* low-cristobalite SiO$_2$(101) (single-silanol coverage: 4.9 nm⁻²), band of the O-H stretch of hydrogen-bonded OH bonded to Si (the higher in wavenumber of 2 such; one mode per cell) at the reacting site before the step Sn-O-H* + HfCl4 → Sn-O-HfCl3* + HCl (earlier: SnCl4 binds at O-H and loses Cl as HCl, then H2O replaces the grafted group's Cl with OH, releasing HCl (three times)), simulation cell of 1.6 nm²: PBEsol mean length of the stretching bonds 0.998 Å